Ag2InAu in P4/mmm by N12 -> bulk modulus B0 92 GPa
PbGe3 in I-42d by DFT (LDA) -> DOS near EF (about ±0.2 eV) 0.084 states/eV per atom
Cu3RbS2 in C2/m by DFT (r2SCAN) -> formation energy from the elements -0.6 eV/atom
GaIn2Cu3O6 in C2/m by DFT (LDA) (remark: doubtful: it includes the strain energy of another functional's geometry) -> formation energy from the elements -1.4 eV/atom
TaNb2 in Cmcm by HSEsol+SOC -> V/N 18 Å³/atom
Zr2Ga in P63/mmc by DFT (r2SCAN) -> DOS near EF (about ±0.2 eV) 0.886 states/eV per atom, direction-averaged ωp 4.139 eV, ħω_p,ab 3.340 eV, c-axis Drude plasma frequency 5.393 eV, mean ρ0 × λ over crystal directions 11.58 10⁻¹⁶ Ω m², basal-plane ρλ 17.08 10⁻¹⁶ Ω m²
Cu2HgTiS4 in I-42m by PET-OMat-S (machine-learned potential) -> formation energy from the elements -0.6 eV/atom
GaNi2Sr2Ge in P4mm by DFT (PBEsol) -> DOS near EF (about ±0.2 eV) 0.793 states/eV per atom, Voigt–Reuss–Hill shear modulus 19.19 GPa, E_VRH 49.03 GPa, C11 105.3 GPa, C12 10.97 GPa, C13 26.35 GPa
AlB2PAs2 in Imm2, at 10 GPa by DFT (r2SCAN) -> maximum distance from P to its first-shell neighbors 1.937 Å, volume change -7.045 %
B2Al2PAs3 in Cm by DFT (r2SCAN) -> lowest optical phonon frequency at Γ (imaginary shown as negative) 87.79 cm⁻¹
ZnO (zinc(II) oxide) in P63mc by PET-MAD-S 1.6 (machine-learned potential) -> lowest optical phonon frequency at Γ (imaginary shown as negative) 30.15 cm⁻¹
Ga3SrSi in I4mm by hybrid DFT (HSE06) -> calculated band gap 0.0 eV